Computed values

bare copper(111), reaction Hf(OiPr)4 → C12H27HfO4* + H* (by C-H scission; Hf(OiPr)4 = tetraisopropoxohafnium), 1.48 nm² cell
functional: RPBE//r2SCAN+rVV10
remark: not checked against measurements
reaction energy (from the separated reactants to the adsorbed products): 1.98 eV